Computed values

Task: estimate the r2SCAN result for Mg₂GeS₄ in Pnma.
Answer: density 2.87 g/cm³, energy above competing phases -38 meV/atom and cohesive energy 3.90 eV/atom

Q: What does r2SCAN give for CrB-type HfAl in Cmcm?
A: The density is 9.09 g/cm³, the energy above competing phases is 20 meV/atom, the cohesive energy is 5.43 eV/atom and the states at Fermi level is 0.51 per eV per atom.
Experiment gives it a density of 9.07 g/cm³ (Bf type, powder, X-ray density from cell).

Task: estimate the r2SCAN result for Pt₂Si in P6̄2m.
Answer: density 15.90 g/cm³, energy above competing phases 122 meV/atom, cohesive energy 5.99 eV/atom and states at Fermi level 0.18 per eV per atom
In the lab, it shows a density of 16.271 g/cm³ (β, Fe2P type, X-ray density).

Task: estimate the r2SCAN result for HfTi₃Fe₄Sb₄ in P4̄3m.
Answer: density 7.80 g/cm³, energy above competing phases 39 meV/atom, cohesive energy 4.45 eV/atom and states at Fermi level 0.38 per eV per atom

Q: What does r2SCAN give for ErReB₄ in Pbam?
A: The density is 10.79 g/cm³, the energy above competing phases is 0 meV/atom and the states at Fermi level is 0.25 per eV per atom.

Q: What does r2SCAN+rVV10 give for In₄ClF₃ in R3?
A: The density is 5.01 g/cm³ and the cohesive energy is 3.39 eV/atom.

Task: estimate the r2SCAN result for Ti6SnO in P63/m.
Answer: density 5.50 g/cm³, cohesive energy 5.15 eV/atom and states at Fermi level 0.609 per eV per atom

Task: estimate the r2SCAN result for Co3Ni in Pmma.
Answer: density 9.22 g/cm³, energy above competing phases 18 meV/atom, cohesive energy 4.71 eV/atom and states at Fermi level 0.61 per eV per atom

Q: What does r2SCAN give for Co₃Si₆H in R3̄m?
A: The density is 4.46 g/cm³, the cohesive energy is 4.70 eV/atom and the states at Fermi level is 0.244 per eV per atom.

Q: What does r2SCAN+rVV10 give for InGaN2 in Pna21?
A: The density is 6.68 g/cm³, the energy above competing phases is 14 meV/atom and the cohesive energy is 4.24 eV/atom.

Q: What does r2SCAN give for orthorhombic perovskite LaGaO₃?
A: The density is 7.21 g/cm³, the energy above competing phases is -16 meV/atom and the cohesive energy is 6.02 eV/atom.
Measurements on it find a density of 7.208 g/cm³ (perovskite, from unit-cell volume).

Task: estimate the r2SCAN result for HfNF in Imma.
Answer: density 7.78 g/cm³, energy above competing phases 334 meV/atom and cohesive energy 6.55 eV/atom